Simulation summary

compound & case & method & remark & result \\
\hline
complex formation step NH$_3$ + [Rh(NH$_3$)(H$_2$O)$_5$]³⁺ ⇌ [Rh(NH$_3$)$_2$(H$_2$O)$_4$]³⁺ + H$_2$O in aqueous medium & - & ωB97M-V/SMD//B3LYP-D4 with 12 explicit outer waters plus a DLPNO-CCSD(T) correction found without them & the same calculation in ωB97M-V/SMD missed its lab check; the method's mean absolute error on like measurements is 2.3 log units & log10 of the association constant at 25 °C 11.0 \\
reaction [Sn(C$_6$H$_4$O$_2$)(H$_2$O)$_2$] + C$_6$H$_4$O$_2$²⁻ ⇌ [Sn(C$_6$H$_4$O$_2$)$_2$]²⁻ + 2 H$_2$O in aqueous solution & ligand, in any protonation state: catecholate & ωB97M-V/C-PCM//B3LYP-D4 with no outer waters & the same calculation in ωB97M-V/SMD missed its lab check & log10 of the association constant at 25 °C 26.9 \\
the aqueous equilibrium [Ce(H2O)8]³⁺ + C7H3NO4²⁻ ⇌ [Ce(C7H3NO4)(H2O)6]⁺ + 2 H2O & ligand, in any protonation state: dipicolinate & PBE0-D3(BJ)/SMD//B3LYP-D4 with no outer waters & the same calculation in ωB97M-V/SMD missed its lab check; the method's mean absolute error on like measurements is 10.0 log units & log10 of the association constant at 25 °C 19.5 \\
C$_2$H$_4$NO$_2$⁻ binding to [Al(H$_2$O)$_6$]³⁺ in water to give [Al(C$_2$H$_4$NO$_2$)(H$_2$O)$_4$]²⁺ with release of 2 H$_2$O & ligand, in any protonation state: glycinate & ωB97M-V/C-PCM//B3LYP-D4 with no outer waters & the same calculation in ωB97M-V/SMD missed its lab check & log10 of the association constant at 25 °C 27.4 \\
solution-phase equilibrium C$_{10}$H$_8$N$_2$ + [Cu(H$_2$O)$_6$]²⁺ ⇌ [Cu(C$_{10}$H$_8$N$_2$)(H$_2$O)$_4$]²⁺ + 2 H$_2$O (solvent: water) & ligand, in any protonation state: 2,2′-bipyridine & r²SCAN-D4/SMD//B3LYP-D4 with 12 explicit outer waters & the same calculation in ωB97M-V/SMD missed its lab check; the method's mean absolute error on like measurements is 2.9 log units & log10 of the association constant at 25 °C 14.2 \\
the aqueous equilibrium [Fe(H2O)6]³⁺ + C5H10NO2S⁻ ⇌ [Fe(C5H11NO2S)(OH)(H2O)4]²⁺ + H2O & ligand, in any protonation state: L-methioninate & ωB97M-V/C-PCM//B3LYP-D4 with no outer waters & the same calculation in ωB97M-V/SMD missed its lab check & log10 of the association constant at 25 °C 35.5 \\
reaction [Pt(C$_2$H$_3$N$_3$)(H$_2$O)$_3$]²⁺ + C$_2$H$_3$N$_3$ ⇌ [Pt(C$_2$H$_3$N$_3$)$_2$(H$_2$O)$_2$]²⁺ + H$_2$O in aqueous solution & ligand, in any protonation state: 1,2,4-triazole & r²SCAN-D4/SMD//B3LYP-D4 with no outer waters & the same calculation in ωB97M-V/SMD missed its lab check; the method's mean absolute error on like measurements is 10.1 log units & log10 of the association constant at 25 °C 12.2 \\
[Ga(C$_2$H$_3$O$_2$)$_2$(H$_2$O)$_4$]⁺(aq) + C$_2$H$_3$O$_2$⁻(aq) ⇌ [Ga(C$_2$H$_3$O$_2$)$_3$(H$_2$O)$_3$](aq) + H$_2$O & ligand, in any protonation state: acetate & r²SCAN-D4/SMD//B3LYP-D4 with no outer waters & the same calculation in ωB97M-V/SMD missed its lab check; the method's mean absolute error on like measurements is 10.1 log units & log10 of the association constant at 25 °C 10.4 \\
C$_2$O$_4$²⁻ coordination to aqueous [Cr(C$_2$O$_4$)(H$_2$O)$_4$]⁺ forming [Cr(C$_2$O$_4$)$_2$(H$_2$O)$_2$]⁻ with loss of 2 H$_2$O & ligand, in any protonation state: oxalate & PBE0-D3(BJ)/SMD//B3LYP-D4 with 12 explicit outer waters & the same calculation in ωB97M-V/SMD missed its lab check; the method's mean absolute error on like measurements is 3.3 log units & log10 of the association constant at 25 °C 11.2 \\
reaction [Ce(H$_2$O)$_8$]³⁺ + NCS⁻ ⇌ [Ce(NCS)(H$_2$O)$_7$]²⁺ + H$_2$O in aqueous solution & ligand, in any protonation state: thiocyanate & LC-ωPBE-D3(BJ)/SMD//B3LYP-D4 with no outer waters & the same calculation in ωB97M-V/SMD missed its lab check; the method's mean absolute error on like measurements is 10.4 log units & log10 of the association constant at 25 °C 3.6 \\
displacement of 3 H$_2$O from [CuBr(H$_2$O)$_3$] by Br⁻ to yield [CuBr$_2$]⁻ in water & - & ωB97M-V/C-PCM//B3LYP-D4 with no outer waters & the same calculation in ωB97M-V/SMD missed its lab check & log10 of the association constant at 25 °C 8.2 \\
[Pt(NO$_3$)(H$_2$O)$_3$]⁺(aq) + NO$_3$⁻(aq) ⇌ [Pt(NO$_3$)$_2$(H$_2$O)$_2$](aq) + H$_2$O & ligand, in any protonation state: nitrate & ωB97M-V/SMD//B3LYP-D4 with 12 explicit outer waters plus a DLPNO-CCSD(T) correction found without them & the same calculation in ωB97M-V/SMD missed its lab check; the method's mean absolute error on like measurements is 2.3 log units & log10 of the association constant at 25 °C -1.4 \\
reaction [Mn(C$_2$H$_3$N$_3$)(H$_2$O)$_5$]²⁺ + C$_2$H$_3$N$_3$ ⇌ [Mn(C$_2$H$_3$N$_3$)$_2$(H$_2$O)$_4$]²⁺ + H$_2$O in aqueous solution & ligand, in any protonation state: 1,2,4-triazole & ωB97M-V/SMD//B3LYP-D4 with no outer waters & this method missed its lab check; the method's mean absolute error on like measurements is 9.3 log units & log10 of the association constant at 25 °C -0.2; standard reaction free energy ΔG° at 25 °C 1.1 kJ mol⁻¹ \\
reaction [Pb(C$_2$O$_4$)(H$_2$O)$_3$] + C$_2$O$_4$²⁻ ⇌ [Pb(C$_2$O$_4$)$_2$(H$_2$O)]²⁻ + 2 H$_2$O in aqueous solution & ligand, in any protonation state: oxalate & PBE0-D3(BJ)/SMD//B3LYP-D4 with 12 explicit outer waters & the same calculation in ωB97M-V/SMD missed its lab check; the method's mean absolute error on like measurements is 3.3 log units & log10 of the association constant at 25 °C 1.9 \\
reaction [Cd(C$_2$O$_4$)(H$_2$O)$_4$] + C$_2$O$_4$²⁻ ⇌ [Cd(C$_2$O$_4$)$_2$(H$_2$O)$_2$]²⁻ + 2 H$_2$O in aqueous solution & ligand, in any protonation state: oxalate & r²SCAN-D4/SMD//B3LYP-D4 with no outer waters & the same calculation in ωB97M-V/SMD missed its lab check; the method's mean absolute error on like measurements is 10.1 log units & log10 of the association constant at 25 °C 9.3 \\
aqueous equilibrium [Cd(C6H4O2)(H2O)3] + C6H4O2²⁻ ⇌ [Cd(C6H4O2)2(H2O)2]²⁻ + H2O & ligand, in any protonation state: catecholate & r²SCAN-D4/SMD//B3LYP-D4 with 12 explicit outer waters & the same calculation in ωB97M-V/SMD missed its lab check; the method's mean absolute error on like measurements is 2.9 log units & log10 of the association constant at 25 °C 5.4 \\
C$_6$H$_4$O$_2$²⁻ coordination to aqueous [Sc(C$_6$H$_4$O$_2$)(H$_2$O)$_4$]⁺ forming [Sc(C$_6$H$_4$O$_2$)$_2$(H$_2$O)$_2$]⁻ with loss of 2 H$_2$O & ligand, in any protonation state: catecholate & ωB97M-V/C-PCM//B3LYP-D4 with no outer waters & the same calculation in ωB97M-V/SMD missed its lab check & log10 of the association constant at 25 °C 37.4 \\
aqueous-phase ligand exchange [Ag(C$_3$H$_4$N$_2$)(OH)] + C$_3$H$_3$N$_2$⁻ ⇌ [Ag(C$_3$H$_3$N$_2$)$_2$]⁻ + H$_2$O & ligand, in any protonation state: imidazole & DLPNO-CCSD(T)/CBS//B3LYP-D4 plus ωB97M-V/SMD solvation with no outer waters & the same calculation in ωB97M-V/SMD missed its lab check; the method's mean absolute error on like measurements is 9.5 log units & log10 of the association constant at 25 °C 9.4 \\
the aqueous equilibrium [V(H2O)6]³⁺ + C2H4NO2⁻ ⇌ [V(C2H5NO2)(OH)(H2O)4]²⁺ + H2O & ligand, in any protonation state: glycinate & r²SCAN-D4/SMD//B3LYP-D4 with no outer waters & the same calculation in ωB97M-V/SMD missed its lab check; the method's mean absolute error on like measurements is 10.1 log units & log10 of the association constant at 25 °C 26.0 \\
reaction of [Co(H$_2$O)$_6$]²⁺ with C$_9$H$_6$NO⁻ in water to give [Co(C$_9$H$_6$NO)(H$_2$O)$_4$]⁺ and 2 H$_2$O & ligand, in any protonation state: 8-hydroxyquinolinate & ωB97M-V/SMD//B3LYP-D4 with 12 explicit outer waters & this method missed its lab check; the method's mean absolute error on like measurements is 2.5 log units & log10 of the association constant at 25 °C 12.3; standard reaction free energy ΔG° at 25 °C -70.5 kJ mol⁻¹ \\
solution-phase equilibrium C$_2$H$_7$NO + [Sn(C$_2$H$_8$NO)(OH)(H$_2$O)$_3$]²⁺ ⇌ [Sn(C$_2$H$_8$NO)$_2$(OH)$_2$]²⁺ + 2 H$_2$O (solvent: water) & ligand, in any protonation state: ethanolamine & DLPNO-CCSD(T)/CBS//B3LYP-D4 plus ωB97M-V/SMD solvation with no outer waters & the same calculation in ωB97M-V/SMD missed its lab check; the method's mean absolute error on like measurements is 9.5 log units & log10 of the association constant at 25 °C 7.8 \\
the aqueous equilibrium [Co(H2O)6]²⁺ + C6H18N4 ⇌ [Co(C6H18N4)(H2O)2]²⁺ + 4 H2O & ligand, in any protonation state: triethylenetetramine & r²SCAN-D4/SMD//B3LYP-D4 with 12 explicit outer waters & the same calculation in ωB97M-V/SMD missed its lab check; the method's mean absolute error on like measurements is 2.9 log units & log10 of the association constant at 25 °C 18.4 \\
solution-phase equilibrium H$_3$SiO$_4$⁻ + [Ba(H$_2$O)$_9$]²⁺ ⇌ [Ba(H$_3$SiO$_4$)(H$_2$O)$_8$]⁺ + H$_2$O (solvent: water) & ligand, in any protonation state: silicate & PBE0-D3(BJ)/SMD//B3LYP-D4 with no outer waters & the same calculation in ωB97M-V/SMD missed its lab check; the method's mean absolute error on like measurements is 10.0 log units & log10 of the association constant at 25 °C 4.7 \\
reaction [Zn(C$_3$H$_4$N$_2$)$_2$(H$_2$O)$_4$]²⁺ + C$_3$H$_4$N$_2$ ⇌ [Zn(C$_3$H$_4$N$_2$)$_3$(H$_2$O)$_3$]²⁺ + H$_2$O in aqueous solution & ligand, in any protonation state: imidazole & r²SCAN-D4/SMD//B3LYP-D4 with 12 explicit outer waters & the same calculation in ωB97M-V/SMD missed its lab check; the method's mean absolute error on like measurements is 2.9 log units & log10 of the association constant at 25 °C 2.8 \\
reaction [Pt(C$_3$H$_2$O$_4$)(H$_2$O)$_2$] + C$_3$H$_2$O$_4$²⁻ ⇌ [Pt(C$_3$H$_2$O$_4$)$_2$]²⁻ + 2 H$_2$O in aqueous solution & ligand, in any protonation state: malonate & PBE0-D3(BJ)/SMD//B3LYP-D4 with 12 explicit outer waters & the same calculation in ωB97M-V/SMD missed its lab check; the method's mean absolute error on like measurements is 3.3 log units & log10 of the association constant at 25 °C 6.7 \\